Simulation summary

Within PBEsol on r²SCAN+rVV10 geometries, perovskite LaLuO3 ((001) film at +2% biaxial strain, space group P21/m, pseudocubic axes a ≤ b) (remark: not checked against measurements) is found to have a mean Born effective charge of La along a of 4.30 e, a mean Born effective charge of La along b of 3.77 e, a mean Born effective charge of La along c of 4.27 e, a mean Born effective charge of Lu along a of 3.79 e, a mean Born effective charge of Lu along b of 3.79 e and a mean Born effective charge of Lu along c of 3.86 e.